Calculated properties

vdW-DF3-opt2 run on Mo2Cr3Fe (R-3m) finished: near-Fermi-level density of states (DOS, window half-width ≈ 0.4 eV) = 1.349 states/eV per atom
r2SCAN meta-GGA run on Ti3VC2N2 (Cm), neutral B interstitial, 32-atom cell finished: maximum atomic displacement in the host lattice = 0.379 Å
r2SCAN+rVV10 run on (100)-oriented tetragonal FePt4Ni4 surface (I4/mmm, no. 139), 7.8 Å film finished: calculated bandgap energy = 0.00 eV
PBEsol+DMFT run on (100)-oriented monoclinic Ni4ZnO5 surface (C2/m, no. 12), 4.3 Å film (remark: not the ground state) finished: maximum long-time d-shell magnetic moment in the paramagnetic phase = 1.823 μ_B, largest instantaneous d-electron local moment = 1.883 μ_B